DFT results

Q: What does the study of adsorption in HSE06+D4 (starting from r²SCAN's structures) give for a (11-20)-oriented BiScTe3 surface [R3m]?
A: The adsorption energy E_ads of CO calculated using HSE06 with the D4 dispersion correction is -0.83 eV.